DFT results

1. amorphous InGaZnO4, O atom (bonded to 1 In and 2 Ga; 3.03 Å from the defect) at an O vacancy holding one H (charge +1; as H on metal; the missing O was bonded to 3 In and 1 Ga; nearest metals In at 1.9 Å, In at 2.1 Å, Ga at 2.4 Å, In at 2.4 Å and Ga at 3.3 Å): LAK on r2SCAN geometries (remark: such values missed their lab check; a learned potential made the glass; includes a lasting rearrangement of the glass; the sign means little, as η is near 1) ¹⁷O quadrupole coupling constant (C_Q) 4.35 MHz